First-principles data

GaN capped with Si₃N₄ on its polar surfaces, N atom (bonded to 2 Si at 1.80 to 1.82 Å and 1 Ga at 2.06 Å; 0.0 Å from the defect's centre; 1.2 Å into the amorphous Si3N4 from the interface at the Ga face (0001) of GaN) at an N dangling bond (backed by two Si and one Ga) (charge +1; 1.2 Å into the amorphous Si3N4 from the interface at the Ga face (0001) of GaN) in a stack by HSE06 (remark: one small model of the interface; its carriers may lie in a trap of the stack's own) → ground-state N partial charge from intrinsic atomic orbitals -0.72 e
Al2SiO5 on GaN(0001), N atom (bonded to 1 Si at 1.70 Å and 3 Ga at 2.02 to 2.08 Å; bonded to the added Si; 1.5 Å into the GaN from the interface at the Ga face (0001) of GaN) at a Ga dangling bond (backed by three N) with Si in place of the Ga (charge +2; 1.4 Å into the GaN from the interface at the Ga face (0001) of GaN) in a stack by HSE06 (remark: one small model of the interface) → ground-state N partial charge from intrinsic atomic orbitals -0.92 e